Task: estimate the DFT-HSE06 result for Nb7 O20 V1 [Immm, No. 71].
Answer: computed least direct gap 3.36 eV

Q: What does DFT-HSE06 give for Li4 Mg1 N4 Zn3 [P$\bar{4}$3m, No. 215]?
A: The computed least direct gap is 2.39 eV.

Task: estimate the DFT-HSE06 result for Li4Ca3Si2N6 [C2/c].
Answer: computed least direct gap 3.98 eV

Task: estimate the DFT-HSE06 result for Cd1 Cu2 S4 Si1 [I$\bar{4}$2m, No. 121].
Answer: computed least direct gap 2.31 eV and computed band gap with spin-orbit coupling 2.29 eV
Experiment gives Cd1 Cu2 S4 Si1 (orthorhombic, Pmn21) a band gap of 2.45 eV.